Calculated properties

Calculations on the reaction O-Fe(C5H5)* + O3 → O-Fe(C5H5O3)* (oxidant's insertion; following O-H* + FeCp2 → O-Fe(C5H5)* + CpH; the grafted Fe is bonded to one O and one OH of the surface) on α-cristobalite SiO2(101) with 4.9 single silanols per nm² (1.63 nm² cell) with transition-state theory on HSE06-D3(BJ)//r2SCAN+rVV10 (remark: not checked against measurements; a barrierless path may exist; one determinant describes ozone poorly) yield a log10 of the rate constant of crossing the barrier in s⁻¹ (from an intermediate, 300 °C) of 9.3 and a log10 of the rate constant of crossing the barrier in s⁻¹ (from an intermediate, 400 °C) of 9.7.